Calculated properties

PBE gives calcite-type cadmium(II) carbonate a hole mass (harmonic mean over directions) of 1.790 m_e.